Computed values

Task: estimate the SOGGA result for LiSnAs (lithium tin arsenide) (R-3m).
Answer: volume 21.4 Å³/atom